DFT results

At the r²SCAN level, LiAcMgSe3 (space group P21/m) shows a b-axis electron effective mass of 0.38 mₑ, an electron mass 4° off the a-axis of 0.44 mₑ and a conduction-band effective mass at 4° from the normal to the (001) plane of 6.7 mₑ. According to r²SCAN+rVV10, KGaGeSe3 (space group Cmcm) has a m<sub>e</sub>*[001] of 0.084 mₑ, an electron m* (∥ a) of 0.33 mₑ and a b-axis electron effective mass of 12 mₑ. According to r²SCAN+U, Ni<sub>2</sub>ScTaO<sub>6</sub> (space group #146) has an in-plane (ab) electron effective mass of 5.8 mₑ and a m<sub>e</sub>*[001] of 3.8 mₑ. At the r²SCAN+U level, MgMnSi<sub>4</sub>O<sub>10</sub> (space group #130) shows an in-plane (ab) electron effective mass of 0.69 mₑ and a m<sub>e</sub>*[001] of 0.60 mₑ. According to r²SCAN+rVV10, 6H-RbMgCl3 (space group P63/mmc) has an in-plane (ab) electron effective mass of 0.38 mₑ and a m<sub>e</sub>*[001] of 0.66 mₑ. According to r²SCAN+rVV10, C<sub>7</sub>H<sub>14</sub>N<sub>2</sub>O<sub>4</sub> (space group #2) has an effective electron mass along a direction 13° from [010] of 3.1 mₑ and an electron mass 14° off the [101] direction of 6.9 mₑ. At the r²SCAN+rVV10 level, Hg(PF<sub>6</sub>)I (space group #1) shows an electron m* (∥ a) of 0.20 mₑ, an electron effective mass in a direction tilted 9 degrees from the c axis of 1.4 mₑ and an effective mass of electrons (9° from the normal to the a–c plane) of 2.2 mₑ. According to r²SCAN+rVV10, Tl₂USe₂S₂ (space group #71) has an electron m* (∥ a) of 1.0 mₑ, a b-axis electron effective mass of 3.3 mₑ and a m<sub>e</sub>*[001] of 3.8 mₑ. According to r²SCAN+rVV10, YI2F (space group Immm) has an electron m* (∥ a) of 0.29 mₑ, a m<sub>e</sub>*[001] of 1.8 mₑ and a b-axis electron effective mass of 3.2 mₑ. At the r²SCAN+U level, CrPu(BO<sub>3</sub>)<sub>2</sub> (space group #148) shows an in-plane (ab) electron effective mass of 16 mₑ and a m<sub>e</sub>*[001] of 13 mₑ. At the r²SCAN+U+rVV10 level, Na<sub>2</sub>PbNiCl<sub>6</sub> (space group #146) shows an in-plane (ab) electron effective mass of 34 mₑ. At the r²SCAN+rVV10 level, Ta2OTe4Br10 (space group P-1) shows an electron mass 15° off the [110] direction of 1.0 mₑ, an electron mass 9° off the [1−11] direction of 2.4 mₑ and an electron mass 19° off the [10−1] direction of 3.0 mₑ.